Calculated properties

crystal & symmetry & case & method & remark & result \\
\hline
bond-breaking step MoO₂I₂* → MoOI₂* + O* on oxygen-precovered molybdenum (321), 10.8 O nm⁻² & - & lateral cell area: 1.11 nm² & RPBE//rev-vdW-DF2 & the barrier may be far too high, as the path may not begin at the reactant's lowest pose; the saddle has no imaginary mode on a rigid slab; the layer rearranges into a higher form than its reference, and a lower one may exist & transition-state energy referenced to the vapor-phase reactant -0.40 eV; change in transition-state energy from the clean surface, with both energies relative to the gas 4.32 eV \\
aluminum nitride (AlN) & P6₃mc & (10-10) cleavage through a layer of substitutional Cd on Al sites, WZ phase, Cd coverage of the plane 1.62 nm⁻² = 1 per 4 primitive surface cells, cell charge q = 0, interlayer distance at the cut 1.79 Å, both surfaces Al–N terminated & r2SCAN & on a k-mesh that may miss the band edges & calculated band-gap energy at an unrelaxed cleavage opening of 0.25 Å 0.40 eV; calculated band-gap energy at an unrelaxed cleavage opening of 0.45 Å 0.50 eV; calculated band-gap energy at an unrelaxed cleavage opening of 0.65 Å 0.47 eV; calculated band-gap energy at an unrelaxed cleavage opening of 0.9 Å 0.40 eV; calculated band-gap energy at an unrelaxed cleavage opening of 1.4 Å 0.30 eV; calculated band-gap energy at an unrelaxed cleavage opening of 2.2 Å 0.34 eV \\
surface reaction SiH₃Cl* → SiH₃* + Cl* on NiSi (111), Ni/Si-terminated, carrying 6.9 Cl per nm² beforehand & - & lateral cell area: 1.16 nm² & harmonic transition-state theory on RPBE//rev-vdW-DF2 & the surface itself rearranges; the layer rearranges into a higher form than its reference, and a lower one may exist; DFT didn't follow the whole path & log10 of the reactive sticking coefficient at 300 °C, neglecting site blocking by the layer -26.7 \\
monoclinic-phase (001) HfO₂ on top of a-SiO₂ & - & O vacancy (charge +2; 2.5 Å into the monoclinic HfO2 from the interface; nearest its centre are O at 1.8 Å, O at 2.2 Å and Hf at 2.3 Å) in a stack & PBEsol on HSE06 geometries & atoms' shifts narrowly missed their lab check; one small model of the interface & defect-induced O 1s core-level binding-energy shift without final-state effects, for an individual atom 1.8 Å from the defect centre 0.75 eV; defect-induced O 1s core-level binding-energy shift without final-state effects, for an individual atom 2.2 Å from the defect centre 0.88 eV; defect-induced Hf 4f core-level binding-energy shift without final-state effects, for an individual atom 2.3 Å from the defect centre 0.23 eV; defect-induced Hf 4f core-level binding-energy shift without final-state effects, for an individual atom 2.4 Å from the defect centre 0.74 eV; initial-state contribution to the defect-induced Hf 4f binding-energy shift ΔE_B of an individual atom 2.5 Å from the defect center (algebraically lower of 2 distinct shifts at that distance) 0.23 eV; defect-induced chemical shift of the hafnium 4f binding energy (initial state, one atom, higher-valued of 2 environments at 2.5 Å from the defect centre) 0.37 eV \\
β-Ga2O3 & C2/m & Na on Ga's site, on the Ga site with 6 O neighbours at a mean 2.00 Å, net spin 1 μB at charge +1 and 0 μB at charge 0 & HSE06 & such energies were too low in their lab check & vertical photoluminescence energy for electron capture at charge +1 1.97 eV \\
antipolar orthorhombic (Pbca) HfO2 with Sc on 12.5% of the cation sites and compensating vacancies on 3.12% of the O sites & - & clamped to the polar phase's (111) plane at -2% biaxial strain, in its own lowest orientation, one quasi-random Hf28Sc4O62 cell & r2SCAN+rVV10 & - & mean Bader charge on Sc atoms 2.12 e; mean Bader charge on Hf atoms 2.72 e; mean Bader charge on O atoms -1.36 e \\
clean ZrN(100) surface after uptake of 2.4 O atoms/nm² & - & removal of one surface atom as Zr(g), A = 0.84 nm² per surface cell & rev-vdW-DF2//r2SCAN+rVV10 & not checked against measurements; a rebuilt layer, which a real surface needn't reach; an upper bound & ΔE_rem (minimum over sites found, any ligands supplied by the surface) 9.19 eV \\
H at an interstitial site in amorphous In-Sn-Zn oxide (In:Sn:Zn = 1:1:1 at. ratio) & - & 150-atom supercell, sample 2 & r2SCAN & a learned potential made the glass; the activation energy is too high, to judge by measurements on In-Ga-Zn oxides & E_m (long-range, from the deepest site), q = +1 1.43 eV \\